{"compound": "Na1 O1 Rb1", "space_group": "F-43m", "method": "SevenNet-0 (machine-learned potential)", "remark": "doubtful: the cell is unstable against strain in DFT", "elastic constant C11 [GPa]": 75.35, "elastic constant C12 [GPa]": 10.02, "elastic constant C44 [GPa]": -26.41}
{"compound": "Co3 Ru1 Sr8", "space_group": "Pm-3m", "method": "r²SCAN", "remark": "doubtful", "elastic constant C11 [GPa]": 54.21, "elastic constant C12 [GPa]": 9.67, "elastic constant C44 [GPa]": -0.32}
{"compound": "P2 Si1 Sn1", "space_group": "I-42d", "method": "PET-MAD-S 1.6 (machine-learned potential)", "elastic constant C11 [GPa]": 103.3, "elastic constant C12 [GPa]": 55.69, "elastic constant C13 [GPa]": 31.70, "elastic constant C33 [GPa]": 49.89, "elastic constant C44 [GPa]": 21.34}
{"compound": "Ag2GaAlO4", "space_group": "I-4", "method": "GGA-PBEsol", "remark": "doubtful: the cell is unstable against strain in DFT", "elastic constant C11 [GPa]": 138.1, "elastic constant C12 [GPa]": 137.6, "elastic constant C13 [GPa]": 107.5, "elastic constant C33 [GPa]": 126.7, "elastic constant C44 [GPa]": -8.00}
{"compound": "Ge1 O1 Ti2", "space_group": "R-3m", "method": "GGA-PBEsol", "remark": "doubtful: the cell is unstable against strain in DFT", "elastic constant C11 [GPa]": 169.1, "elastic constant C12 [GPa]": 146.5, "elastic constant C13 [GPa]": 162.2, "elastic constant C33 [GPa]": 262.3, "elastic constant C44 [GPa]": -47.39}
{"compound": "Al1 Cu2 Pd1", "space_group": "F-43m", "method": "PET-OMat-S (machine-learned potential)", "elastic constant C11 [GPa]": 139.7, "elastic constant C12 [GPa]": 143.6, "elastic constant C44 [GPa]": 76.17}
{"compound": "K2 Na1 P1", "space_group": "Fm-3m", "method": "GGA-PBEsol", "elastic constant C11 [GPa]": 16.46, "elastic constant C12 [GPa]": 19.44, "elastic constant C44 [GPa]": 19.92}
{"compound": "Ba2 Mg1 O3", "space_group": "P-3m1", "method": "SG4", "remark": "doubtful: the cell is unstable against strain in DFT", "elastic constant C11 [GPa]": 89.20, "elastic constant C12 [GPa]": 93.30, "elastic constant C13 [GPa]": 60.63, "elastic constant C33 [GPa]": 177.6, "elastic constant C44 [GPa]": 45.55}